{"formula": "ScCo2Si2", "sg": "I4/mmm", "case": "(105) surface, no spin", "xc": "r2SCAN", "work function [eV]": 4.19}
{"formula": "Ta₃Ni₇ intermetallic", "sg": "P1̄", "case": "(22̄1) surface, no spin", "xc": "r²SCAN+rVV10", "surface energy [J/m²]": 3.14}